Computed values

BaMoV2O8 (P-3m1); r²SCAN+SOC; magnetic moment 0.17 μB/atom
Sc₄AsTe₄ (C2/m, #12); GGA-PBEsol; θ_D from elastic constants 291.8 K
TiWMoCo (Imm2, #44); PET-OMat-S (machine-learned potential); lowest zone-centre optic mode frequency (negative when imaginary) 121.7 cm^-1
AgYPo2 (P4/mmm); r²SCAN; density of states N(E) averaged over approximately E_F ± 0.4 eV 0.264 states/eV per atom; total-energy difference E − E(ordered R3̄m) 71.39 meV per atom
Ba₃CaTe₄ (P4/mmm, #123); GGA-PBEsol; V/N 39.5 Å³/atom
C₃H₉ClGe (P2₁/m, #11), pressurized to 4 GPa; HISS+SOC; electron effective mass 1.16 m_e
Cd₃AsCl₂Br (Pm, #6); GGA-PBEsol; theoretical minimum direct energy gap 0.724 eV
Ir₃B₂ (Imma, #74); BEEF-vdW; theoretical E_gap 0.00 eV